With r2SCAN+rVV10, we obtain for Bi3SbTe6 in #166 (remark: doubtful: it includes the strain energy of another functional's geometry) a ΔE_f of -0.2 eV atom⁻¹.
With PBEsol, we obtain for Ag5Ni4Sn3 in #156 a ΔE_f of 0.0 eV atom⁻¹.
Calculations on NbO10SbTa2 in #25 with r2SCAN yield a ΔE_f of -2.6 eV atom⁻¹.
Calculations on BaSrSb4O12 in P2/m with r2SCAN (remark: doubtful: it includes the strain energy of another functional's geometry) yield a ΔE_f of -2.1 eV atom⁻¹.
Calculations on AlHfNi in #189 with PBE yield a ΔE_f of -0.6 eV atom⁻¹.
Calculations on AsInLaZn2 in #129 with PBEsol yield a ΔE_f of -0.5 eV atom⁻¹.
With PBE+D3(BJ), we obtain for MoS2Se2Ta in #187 a ΔE_f of -0.9 eV atom⁻¹.
Calculations on wurtzite MgO with LDA yield a ΔE_f of -2.9 eV atom⁻¹. As measured, MgO (fcc, Fm-3m) has a formation enthalpy of -143.84 kcal/mol (298 K).
Calculations on MgO3Zn2 in #8 with SevenNet-0 (machine-learned potential) yield a ΔE_f of -1.9 eV atom⁻¹.
Calculations on rock-salt HfN in Fm-3m with LDA (remark: doubtful: it includes the strain energy of another functional's geometry) yield a ΔE_f of -2.2 eV atom⁻¹. Experiment gives it a formation enthalpy of -369.2 kJ/mol (298.15 K).
Calculations on GaInLa2O6 in #123 with MACE-MPA-0 (machine-learned potential) yield a ΔE_f of -2.6 eV atom⁻¹.
With PET-OMat-S (machine-learned potential), we obtain for C6SiTa5V2 in #160 a ΔE_f of -0.5 eV atom⁻¹.
Calculations on BrINa2O6 in #8 with PBE (remark: doubtful: it includes the strain energy of another functional's geometry) yield a ΔE_f of -0.6 eV atom⁻¹.
Calculations on As4BaCaMg4 in #10 with LAK yield a ΔE_f of -1.0 eV atom⁻¹.
Calculations on Fe2Co2Pt3 in I4mm with LDA (remark: doubtful: it includes the strain energy of another functional's geometry) yield a ΔE_f of 0.0 eV atom⁻¹.
With rSCAN, we obtain for Au2NdSi2 in #139 (remark: not the ground state) a ΔE_f of -0.6 eV atom⁻¹.
Calculations on S2Zr in #225 with MACE-MPA-0 (machine-learned potential) yield a ΔE_f of -1.3 eV atom⁻¹. In experiments on S2Zr (P-3m1), the formation enthalpy is -135.3 kcal/mol, or -1.956 eV/atom (298 K).
Calculations on Cu3MgO4 in #156 with PW91 (remark: doubtful: it includes the strain energy of another functional's geometry) yield a ΔE_f of -1.0 eV atom⁻¹.
With PBE+U, we obtain for Ba2Ca2F10Mn in #12 a ΔE_f of -3.9 eV atom⁻¹.
With RPBE, we obtain for Cr4GeS8 in F-43m (remark: doubtful: it includes the strain energy of another functional's geometry) a ΔE_f of -0.5 eV atom⁻¹.
Calculations on Si3C2Ge in P3m1 with LDA yield a ΔE_f of 0.1 eV atom⁻¹.
Calculations on MoReS2Se2 in #187 with LDA yield a ΔE_f of -0.6 eV atom⁻¹.
With PBE, we obtain for Cs2RbBr3 in I4/mmm a ΔE_f of -1.9 eV atom⁻¹.
With LDA, we obtain for CaGe2 in #65 (remark: doubtful: it includes the strain energy of another functional's geometry) a ΔE_f of -0.5 eV atom⁻¹.
Calculations on a 2D form of SnTaTe4 with LDA (remark: doubtful: it includes the strain energy of another functional's geometry) yield a ΔE_f of -0.1 eV atom⁻¹.
With PBEsol, we obtain for Co2Hg9K in #191 (remark: doubtful: it includes the strain energy of another functional's geometry) a ΔE_f of 0.2 eV atom⁻¹.
Calculations on rhombohedral GeTe with RPBE yield a ΔE_f of -0.1 eV atom⁻¹. Measurements on it find a formation enthalpy of -7.8 kcal/mol (298 K).
Calculations on HfZrTiN3 in P3m1 with RPBE (remark: doubtful: it includes the strain energy of another functional's geometry) yield a ΔE_f of -1.5 eV atom⁻¹.
Calculations on GaB5N4P2 in Amm2 with r2SCAN+D3(BJ) (remark: doubtful: it includes the strain energy of another functional's geometry) yield a ΔE_f of -0.3 eV atom⁻¹.
Calculations on As2O7V2 in #14 with PBE+U yield a ΔE_f of -1.9 eV atom⁻¹.
With PBE+U, we obtain for Mn2Na2Nb4O13 in #12 a ΔE_f of -2.7 eV atom⁻¹.
Calculations on CGe4HfSi4 in #160 with PET-MAD-S 1.6 (machine-learned potential) yield a ΔE_f of 0.3 eV atom⁻¹.